Simulation summary

formula & space group & theory & volume [Å³ per atom] \\
\hline
Pb2ZnWO6 & I4/m & DFT-r2SCAN & 13 \\